Calculated properties

formula & functional & remark & result \\
\hline
amorphous Al71Mg29 oxide & r2SCAN+rVV10 & a learned potential made the glass; this method failed its lab check; its conductivities tend to be low & κAF at 600 K 1.86 W/(m K) \\
amorphous Sb44S56 & r2SCAN+rVV10 & a learned potential made the glass & mass density (ρ) 4.204 g/cc; tensile modulus 19.952 GPa; average CN 2.530; mean bond distance 2.531 Å; formation energy -0.181 eV per atom \\
a-Si-Al-O-N (cation ratio Si:Al = 82:18, N/(N+O) = 0.23) & r2SCAN with HSE06's shift & a learned potential made the glass & theoretical E_Tauc 5.465 eV; index of refraction (n) for 633 nm light 1.617 \\
a-AlBSiOx (Al:B:Si = 38:37:25) & r2SCAN+rVV10 & a learned potential made the glass & isochoric specific heat capacity from harmonic phonons at 100 K 0.282 J g⁻¹ K⁻¹; isochoric specific heat capacity from harmonic phonons at 150 K 0.444 J g⁻¹ K⁻¹; isochoric specific heat capacity from harmonic phonons at 200 K 0.586 J g⁻¹ K⁻¹; isochoric specific heat capacity from harmonic phonons at 250 K 0.706 J g⁻¹ K⁻¹; isochoric specific heat capacity from harmonic phonons at room temperature 0.807 J g⁻¹ K⁻¹; isochoric specific heat capacity from harmonic phonons at 400 K 0.961 J g⁻¹ K⁻¹ \\
a-Si-Al-La-O-N (cation ratio Si:Al:La = 59:25:16, N/(N+O) = 0.27) & r2SCAN+rVV10 & a learned potential made the glass; this method failed its lab check; its conductivities tend to be low & kAF (T = 300 K) 0.874 W/(m K); thermal diffusivity κ/(ρc) at room temperature 0.434 mm²/s \\
a-As–Sb–S (24 at.% As, 7 at.% Sb and 69 at.% S) & r2SCAN+rVV10 & a learned potential made the glass & mass density (ρ) 3.01 g/cc \\
a-Ge–Sb–Se–S (31 at.% Ge, 30 at.% Sb, 34 at.% Se and 5 at.% S) & r2SCAN+rVV10 & a learned potential made the glass; this method failed its lab check; its conductivities tend to be low & κAF at 100 K 0.147 W/(m K); κAF at 150 K 0.155 W/(m K); κAF at 200 K 0.159 W/(m K); κAF at 250 K 0.160 W/(m K); κAF at 400 K 0.162 W/(m K); κAF at 500 K 0.162 W/(m K) \\
amorphous Ta74La19Si7 oxide & r2SCAN+rVV10 & a learned potential made the glass; this method failed its lab check; its conductivities tend to be low & κAF at 600 K 0.772 W/(m K) \\
amorphous Al58Ti42 oxide & r2SCAN+rVV10 & a learned potential made the glass; this method failed its lab check; its conductivities tend to be low & κAF at 100 K 0.545 W/(m K); κAF at 150 K 0.851 W/(m K); κAF at 200 K 1.08 W/(m K); κAF at 250 K 1.25 W/(m K); κAF at 400 K 1.54 W/(m K); κAF at 500 K 1.63 W/(m K) \\
amorphous Al52Ti26Zr13Bi9 oxide & r2SCAN+rVV10 & a learned potential made the glass & isochoric specific heat capacity from harmonic phonons at 100 K 0.191 J g⁻¹ K⁻¹; isochoric specific heat capacity from harmonic phonons at 150 K 0.313 J g⁻¹ K⁻¹; isochoric specific heat capacity from harmonic phonons at 200 K 0.415 J g⁻¹ K⁻¹; isochoric specific heat capacity from harmonic phonons at 250 K 0.496 J g⁻¹ K⁻¹; isochoric specific heat capacity from harmonic phonons at room temperature 0.558 J g⁻¹ K⁻¹; isochoric specific heat capacity from harmonic phonons at 400 K 0.640 J g⁻¹ K⁻¹ \\
a-Ga–Ge–As–Te (30 at.% Ga, 14 at.% Ge, 6 at.% As and 50 at.% Te) & r2SCAN+rVV10 & a learned potential made the glass; this method failed its lab check; its conductivities tend to be low & κAF at 100 K 0.151 W/(m K); κAF at 150 K 0.159 W/(m K); κAF at 200 K 0.163 W/(m K); κAF at 250 K 0.164 W/(m K); κAF at 400 K 0.166 W/(m K); κAF at 500 K 0.167 W/(m K) \\
amorphous Ge38Sb22Te40 & r2SCAN+rVV10 & a learned potential made the glass; this method failed its lab check; its conductivities tend to be low & kAF (T = 300 K) 0.159 W/(m K); thermal diffusivity κ/(ρc) at room temperature 0.123 mm²/s \\
a-Sn–Ge–Se (15 at.% Sn, 21 at.% Ge and 64 at.% Se) & r2SCAN+rVV10 & a learned potential made the glass & isochoric specific heat capacity from harmonic phonons at 500 K 0.293 J g⁻¹ K⁻¹; isochoric specific heat capacity from harmonic phonons at 600 K 0.294 J g⁻¹ K⁻¹ \\
a-In–Si–Te–Se (14 at.% In, 29 at.% Si, 38 at.% Te and 19 at.% Se) & r2SCAN+rVV10 & a learned potential made the glass; this method failed its lab check; its conductivities tend to be low & kAF (T = 300 K) 0.131 W/(m K); thermal diffusivity κ/(ρc) at room temperature 0.112 mm²/s \\
a-SiAlBOx (Si:Al:B = 71:23:6) & r2SCAN+rVV10 & a learned potential made the glass; this method failed its lab check; its conductivities tend to be low & κAF at 100 K 0.448 W/(m K); κAF at 150 K 0.627 W/(m K); κAF at 200 K 0.753 W/(m K); κAF at 250 K 0.844 W/(m K); κAF at 400 K 1.01 W/(m K); κAF at 500 K 1.07 W/(m K) \\
amorphous Si60Sr40 oxide & r2SCAN+rVV10 & a learned potential made the glass & minimum thermal conductivity at room temperature (Cahill-Pohl model) 0.88 W/(m K); high-temperature k_min from the Cahill model 0.97 W/(m K); vL 4.99 km/s; shear wave speed 2.72 km/s \\